a-InGaZnO (In:Ga:Zn = 3:2:1), O atom (bonded to 1 In and 2 Ga; 3.20 Å from the defect) at an O vacancy (charge +2; the missing O was bonded to 1 In and 2 Ga; nearest metals In at 1.9 Å, Ga at 2.2 Å, Ga at 2.7 Å, Ga at 3.4 Å and Ga at 3.5 Å)
functional: r2SCAN
remark: such values missed their lab check; a learned potential made the glass; includes a lasting rearrangement of the glass
¹⁷O quadrupolar coupling constant C_Q: 5.16 MHz
η (EFG): 0.61

a-In-Ga-O (cation ratio In:Ga = 1:5), O atom (bonded to 3 Ga at 1.84 to 1.91 Å), melt-quench model no. 4, without defects
functional: HSE06 on r²SCAN geometries
remark: such values missed their lab check; a learned potential made the glass
¹⁷O quadrupolar coupling constant C_Q: 6.10 MHz